Calculated properties

harmonic transition-state theory on r2SCAN+rVV10//rev-vdW-DF2 predicts that the reaction Sc(MeCp)3* → Sc(MeCp)2* + (MeCp)* on Al/Sc-terminated Al3Sc(111) precovered with 3.4 C2H5 per nm² (supercell area of 2.03 nm²) (remark: the same calculation in rev-vdW-DF2 missed its lab check on clean surfaces' barriers; the barrier may be too high, as the path starts above the reactants' lowest state; only an estimate, as no saddle converged; may be too fast, as any rise to the separated fragments isn't counted) has a log10(sr) at 300 °C, with sr the reactive sticking coefficient without blocking by the layer of -12.8.
PBEsol gives the nitrogen–vacancy complex (Nᵢ–V_Ca) in Al₂Ca (Fd-3m) (remark: not checked against measurements; a host atom left its site as it relaxed) a formation energy above that of the most favorable N site, at the Al-rich extreme where the formation energy of a native defect falls to zero of 0.91 eV, a formation energy above that of the most favorable N site, at the Ca-rich extreme where the formation energy of a native defect falls to zero of 2.92 eV and an E_f − E_f,min for N sites at mid-range chemical potentials of 1.92 eV.
r2SCAN+rVV10 predicts that the reaction AsH3(g) → AsH2* + H* (dissociative adsorption; AsH2 goes to the Ga atom and H to the P atom) at two bonded surface atoms (bare Ga and bare P) on clean GaAs(110) (1.35 nm² cell) (remark: the saddle may be that of another motion) has a zero-point correction to the reaction barrier measured from an intermediate state of 0.00 eV and a zero-point correction to ETS, with the separated reactants as the zero of energy of 0.06 eV.
harmonic transition-state theory on rev-vdW-DF2 predicts that the reaction of adsorbed MoF₅ with adsorbed SiCl₃ to adsorbed MoF₄ and adsorbed SiCl₃F on Mo/Si-terminated tetragonal MoSi₂(110) (remark: this method missed its lab check on barriers) has a log10 of the forward rate constant in s⁻¹ at 200 °C, per site at unit coverages of 4.6, a log10 of the forward rate constant in s⁻¹ at 300 °C, per site at unit coverages of 6.2, a log10 of the forward rate constant in s⁻¹ at 400 °C, per site at unit coverages of 7.2 and a common logarithm of the rate constant of the back reaction in s⁻¹ per site, at 300 °C and unit coverages of -2.8.
transition-state theory on r2SCAN+rVV10 gives one Ti adatom at the A step of Al(111), the step with a square microfacet (remark: this method missed its lab check on barriers; the adatom is metastable, as it's lower once it enters or rearranges the surface) a single-path rate of adatom descent at the step via the hopping mechanism at 25 °C of 1.1 s⁻¹, a single-path rate of adatom descent at the step via the hopping mechanism at 100 °C of 370 s⁻¹, a single-path rate of adatom descent at the step via the hopping mechanism at 250 °C of 280000 s⁻¹ and a single-path rate of adatom descent at the step via the hopping mechanism at 400 °C of 1.1e+07 s⁻¹.
r2SCAN-D4//ωB97X-D3(BJ) predicts that the gas-phase reaction Hf(MeCp)2(CH3)2 + SiH(NH2)3 → HfH(MeCp)(CH3)2 + Si(NH2)3(cyclo[C(CH3)CHCHCHCH]) (second reactant: a molecular model of a hydride on nitride; surface modeled: silicon nitride) (remark: not checked against measurements; the saddle lies below the separated products; another of the model's groups binds in the highest saddle, which may lie too low) has a singlet TS enthalpy relative to isolated reactants (T = 298 K) of 149.0 kJ mol⁻¹.
r2SCAN on r2SCAN+rVV10 geometries gives an F atom (bonded to C; F-C 1.34 Å; one of 6 alike) of intact adsorbed octafluorocyclobutane on clean AlN(10-10) (coverage 1.08 × 10¹⁴ cm⁻²) (remark: less sure, as electrons probably drifted into a level that the hole pulls down) a Q_Bader of F (final state, incl. core-hole charge) of 0.08 e and a Bader electron gain ΔN of the adsorbate in response to core ionization (overestimates the transferred charge) of 0.19.
G0W0@ωB97X-D3(BJ)//ωB97X-D3(BJ) predicts that gaseous InCl3(CO) (name: carbonyltrichloroindium) has a binding energy of occupied level 1 counted down from the HOMO, degenerate levels counted once of 11.8 eV.
r2SCAN on HSE06 geometries gives the zirconium–lithium complex (Zr_Si–Liᵢ) in quartz (SiO₂) (P3₂21) (charge 0, spin 1/2, about C2 symmetry, nucleus: O with 2 Si at 1.62 Å, 3.51 Å from the atom with the most spin, mean of 2 alike) (remark: in a test radical the isotropic part was over 25% off the all-electron value) an a_iso(¹⁷O) of -3.09 MHz and an electron–nuclear dipolar coupling constant T for ¹⁷O (A∥ = A_iso + 2T) of -0.50 MHz.
ωB97M-V/SMD//B3LYP-D4 gives Si–O scission (cluster: Si(CH₃)(OH)₂-OSiH₃, model for: low-k SiCOH, etchant: aq. H₃PO₄ with H₃O⁺) (extra explicit H2O: 3, etchant: 1 mol/L, preassociated, mechanism: associative) (remark: this method missed its lab check) a relative electronic energy of TS1 (Si–O formation and H transfer, separated reactants set to zero) of -2.8 kJ mol⁻¹, a ΔEel(separated reactants → intermediate adduct) of -6.2 kJ mol⁻¹, an E_elec(TS2, Si–O breaking and H transfer) − E_elec(separated reactants) of 7.9 kJ mol⁻¹ and a ΔEel(separated reactants → product complex) of -39.3 kJ mol⁻¹.
HISS predicts that near-interface V_O, SiO₂ on the polar faces of Al₀.₂₅Ga₀.₇₅N (a-SiO₂, 1.0 Å from interface 1 on metal-polar Al₀.₂₅Ga₀.₇₅N(0001)) (remark: one site in one model; shallow levels aren't counted; includes a wider rearrangement of the stack) has a thermodynamically stable charge state for EF at the Al₀.₂₅Ga₀.₇₅N valence band maximum of 2 e and a stable charge q at the Al₀.₂₅Ga₀.₇₅N conduction-band edge Fermi level position of -2 e.
LAK on r2SCAN geometries predicts that an O atom (bonded to 3 Ga; 3.90 Å from the defect) at interstitial H (charge -1; as a hydroxyl; nearest metals Ga at 2.4 Å, Ga at 2.4 Å, Ga at 2.7 Å, Zn at 2.8 Å and Ga at 3.1 Å) in a-Ga-Zn-O (cation ratio Ga:Zn = 2:1) (remark: such values missed their lab check; a learned potential made the glass; metals trap two of the electrons; includes a lasting rearrangement of the glass) has a ¹⁷O quadrupolar coupling constant C_Q of 5.10 MHz.
rev-vdW-DF2 predicts that MoO₂Cl₂ on Si-terminated Mo₃Si(110) with 7.4 preadsorbed CH₃ per nm² (supercell area of 1.35 nm²) (remark: the surface itself rearranges; the layer rearranges into a higher form than its reference, and a lower one may exist; the layer has a lower arrangement that the search missed) has a Bader net charge Q_ads of -2.75 e, a work function change upon adsorption, ΔΦ of 0.44 eV and a highest harmonic vibrational frequency of the adsorbate of 614 cm^-1.
r2SCAN predicts that a Zn atom (with a share of the trapped electrons; neighbours O at 1.95 and 2.13 Å; H at 1.64 Å; nearest metal Zn at 2.40 Å; 1.6 Å from the defect) at an O vacancy holding one H (charge -1; as H on metal; the missing O was bonded to 1 Ga and 3 Zn; nearest metals Zn at 1.6 Å, Zn at 2.2 Å, Zn at 2.2 Å, Ga at 2.3 Å and Zn at 3.3 Å) in a-Ga-Zn-O (cation ratio Ga:Zn = 1:5) (remark: such values missed their lab check; a learned potential made the glass; it may ionize in a larger cell; metals trap two of the electrons, and in HSE06 such forms are almost never as stable as charge +1) has a ⁶⁷Zn NQCC (C_Q) of 24.1 MHz and an electric field gradient asymmetry parameter of 0.46.
HSE06 at r2SCAN's lattice predicts that the aluminum–hydrogen complex (Al_Ti–Hᵢ) in tetragonal SrTiO₃ (charge state 0, C1 symmetry, close to Cs) (remark: the perfect host has unstable modes in r2SCAN) has a bond length r(H–O) in the defect centre of 0.964 Å, a H...O separation between the hydrogen of the defect and the closest acceptor it points towards of 1.93 Å and a ⟨d(Al–O)⟩ over 6 O neighbors of the defect Al of 1.924 Å.
r2SCAN+rVV10 gives a shorted capacitor of wurtzite Al0.67Sc0.33N (0001) between Mo(110) electrodes (8 cation planes thick, ordered alloy with zigzag chains of the rarer cation, bcc Mo strained to fit the film, abrupt single-domain model, with Ru in place of the metal of the electrode's first plane at its top interface, polarized toward the top interface, at the interface that the polarization points away from) (remark: not checked against measurements; an electrode reconstructed) a vertical distance between the outermost film cations and the electrode's surface plane of 2.55 Å, an interface-plane rumpling on the electrode side of 0.29 Å, a net charge of the nearer electrode half by Bader partitioning, normalised to interface area of 3.37 e/nm², a mean N Bader charge (outermost N sites of the film) of -2.01 e and a z(outermost N) − z(outermost cations) in the film (z pointing outward) of 0.87 Å.
r2SCAN+rVV10 predicts that WOCl₄(ads) on TiN(111) with NH termination, one NH on every next nitrogen lattice site (adsorbed as the whole molecule, 1.08 per square nanometre) (remark: an idealized termination) has an adsorption-induced deformation energy of the surface of 0.11 eV, an adsorbate deformation energy of 0.22 eV, an interaction term of the adsorption energy, with adsorbate and surface in their deformed geometries of -2.49 eV, a nonlocal dispersion contribution to the adsorption energy of -0.48 eV, a ΔZPE of adsorption of 0.00 eV and a highest harmonic wavenumber of the adsorbate of 1067 cm^-1.
PBEsol + harmonic transition-state theory on rescaled r2SCAN geometries and vibrations predicts that sulfur interstitial migration in Pt (Fm-3m) (remark: not checked against measurements; run without spin, though r2SCAN would give the crystal moments; the small cell strains the interstitial, raising its energy; the small cell strains the saddle, raising its energy; most of the impurity would be trapped at vacancies, so a measured diffusivity would be lower) has a log10 of the diffusion coefficient in m²/s at 100 °C of -18.4, a log10 of the diffusion coefficient in m²/s at 400 °C of -13.1, a log10 of the diffusion coefficient in m²/s at 800 °C of -10.7, an activation energy for diffusion from the Arrhenius slope at 400 °C of 0.88 eV and a common logarithm of the diffusion frequency factor D₀ in m²/s at 400 °C of -6.5.
harmonic transition-state theory on RPBE//rev-vdW-DF2 predicts that hydrogen transfer to the surface (SiH₃N(CH₃)₂* → SiH₂N(CH₃)₂* + H*) on Si-terminated C54-TiSi₂(111) with an initial F adatom density of 13.2 nm⁻² (supercell area of 1.36 nm²) (remark: the layer has a lower arrangement that the search missed; the barrier may be too high, as the path starts above the reactants' lowest state; the surface itself rearranges; counts from the reactant's rearranged layer; the top may be too high, as its layer is in a higher form than the reactant's; the search may have missed a lower arrangement of the layer; may include a further rebuilding of the surface; the layer is metastable; any barrier to entering the layer is left out; may be too fast, as any rise to the separated fragments isn't counted) has a log10(sr) at 300 °C, with sr the reactive sticking coefficient without blocking by the layer of -11.5.
harmonic transition-state theory on rev-vdW-DF2 predicts that WCl₆* → WCl₅* + Cl* on H-precovered, Si-terminated tetragonal WSi₂(112) (7.2 H/nm²) (supercell area of 1.24 nm²) (remark: this method missed its lab check on clean surfaces' barriers; the layer rearranges into a higher form than its reference, and a lower one may exist; any barrier to entering the layer is left out; no saddle, and the path may rise further; may be too fast, as any rise to the separated fragments isn't counted) has a log10(sr) at 300 °C, with sr the reactive sticking coefficient without blocking by the layer of 0.0.
HSE06 gives a Si atom (bonded to 3 O at 1.60 to 1.75 Å and 1 Hf at 2.96 Å; 1.3 Å from the defect's centre; 0.2 Å into the amorphous SiO2 from the interface) at an O vacancy (charge 0; 0.4 Å into the orthorhombic Hf0.5Zr0.5O2 from the interface) in a stack of o-Hf₀.₅Zr₀.₅O₂(100)/a-SiO₂ heterostructure (remark: one small model of the interface; the alloy is an ordered stand-in) an IAO-derived net atomic charge q(Si) in the ground state of 1.08 e.
binary-encounter-Bethe (BEB) theory on G0W0 levels//ωB97X-D3(BJ) predicts that gaseous MoCp(allyl) (name: (allyl)(cyclopentadienyl)molybdenum) (remark: not checked against measurements; a ground state's spin is unsure) has a total electron-impact ionization cross section at the peak of 28.3 Å² and an electron impact energy at maximum σ_ion of 68 eV.
HSE06 gives the tin–vacancy complex (Sn_In–V_Zn) in InGaZnO₄ (P2/m) (cation-ordered model, 6-fold O-coordinated In site, mean neighbour distance 2.19 Å, spin moment 1 μB at charge 0 and 0 μB at charge -1) (remark: one charge is never the lowest (negative U); such values missed their lab check) an E(q = 0, Req of q = -1) − E(q = 0, Req of q = 0) of 0.82 eV, a mean number of phonons emitted (Huang–Rhys factor) on relaxing in charge state 0 from the charge -1 geometry of 30, an effective phonon energy at charge 0, 0/-1 configuration coordinate of 21 meV, an E(q = -1, Req of q = 0) − E(q = -1, Req of q = -1) of 1.43 eV, a mean number of phonons emitted (Huang–Rhys factor) on relaxing in charge state -1 from the charge 0 geometry of 42 and an effective phonon energy at charge -1, 0/-1 configuration coordinate of 30 meV.
HISS predicts that complex of one oxygen vacancy and 2 fluorine atoms near the a-Al₂O₃/a-SiO₂ interface (a-SiO₂ side of interface 1, d = 1.7 Å) (remark: one site in one model; includes a wider rearrangement of the stack; involves a charge at which the stack's own anions bond to each other; its depth differs with its charge; the same calculation in HSE06 missed its lab check) has a Fermi level above the amorphous Al₂O₃ VBM at which charge states +2 and +1 have equal formation energy of 1.05 eV.